Computed values

AgPtMg2 (110) surface (P4/mmm), 6.6 Å thick; PBEsol; specific surface energy 1.2 J m-2